Calculated properties

amorphous Al2O3 surface with an OH density of 7.2 nm⁻², reaction O-[C6H15Si]* + MoCl5 → O-MoCl4* + [C6H15Si]Cl at a full inhibitor layer of butyl(dimethylamino)dimethylsilane (bound by SiMe2(nBu)(NMe2) + H* → SiC6H15* + C2H7N; 2.7 per nm²), 1.11 nm² cell, gas at 10 Pa by transition-state theory on r2SCAN+rVV10 (remark: not checked against measurements; an unconfirmed saddle; one patch of a glass that a learned potential made; the slab has a lower form; with estimated vibrations) → Arrhenius activation energy of the reaction from the adsorbed state (400 °C) 1.80 eV, log10 of the prefactor of the reaction from the adsorbed state in s⁻¹ (400 °C) 10.3, log10 of the rate constant of the reaction from the adsorbed state in s⁻¹ (400 °C) -3.2, log10 of the reverse rate constant in s⁻¹ (400 °C) 2.6, log10 of the reaction probability per collision (400 °C) -16.0
amorphous Si3N4 film surface with NH2 and NH site densities of 4.3 and 4.3 nm⁻², respectively, reaction N-H* + Ru(acac)3 → N-Ru(acac)2* + Hacac (Ru(acac)3 = tris(acetylacetonato)ruthenium) at a full inhibitor layer of acetic acid (bound by AcOH + NH2* → C2H3O2* + NH3; 4.3 per nm²), 1.16 nm² cell, gas at 10 Pa by transition-state theory on rev-vdW-DF2//r2SCAN+rVV10 (remark: not checked against measurements; crowded by its periodic images; from a constrained structure, not a true saddle; its edge-sharing tetrahedra may be unusually reactive; one patch of a glass that a learned potential made; the slab has a lower form; with estimated vibrations) → Arrhenius activation energy of the reaction from the adsorbed state (250 °C) 4.09 eV, log10 of the rate constant of the reaction from the adsorbed state in s⁻¹ (250 °C) -27.7
amorphous SiO2 surface with an OH density of 4.1 nm⁻², reaction O-H* + MoF6 → O-MoF5* + HF at a full inhibitor layer of bis(dimethylamino)dimethylsilane (bound by SiMe2(NMe2)2 + H* → SiC4H12N* + C2H7N; 2.1 per nm²), less one molecule per cell,, 1.45 nm² cell, gas at 10 Pa by transition-state theory on optB88-vdW//r2SCAN+rVV10 (remark: not checked against measurements; its electronic state is in doubt; one patch of a glass that a learned potential made; the reference layer relaxed to a lower form; the slab has a lower form; with estimated vibrations) → Arrhenius activation energy of the reaction from the adsorbed state (400 °C) 1.01 eV, log10 of the rate constant of the reaction from the adsorbed state in s⁻¹ (400 °C) 4.4
clean ruthenium (0001) surface, reaction Hf(MeCp)2Me(OMe) → C14H19HfO* + H* (by C-H scission; Hf(MeCp)2Me(OMe) = methoxo(methyl)bis(methylcyclopentadienyl)hafnium) at a full inhibitor layer of aniline (bound by aniline → C6H6N* + ½ H2; 1.9 per nm²), less one molecule per cell,, 1.57 nm² cell, gas at 10 Pa by transition-state theory on r2SCAN+rVV10 (remark: not checked against measurements; an unconfirmed saddle; other bonds change too; with estimated vibrations) → Arrhenius activation energy of the reaction from the adsorbed state (250 °C) 0.04 eV, log10 of the prefactor of the reaction from the adsorbed state in s⁻¹ (250 °C) 13.1, log10 of the rate constant of the reaction from the adsorbed state in s⁻¹ (250 °C) 12.7, log10 of the reverse rate constant in s⁻¹ (250 °C) 6.2, log10 of the reaction probability per collision (250 °C) 0.0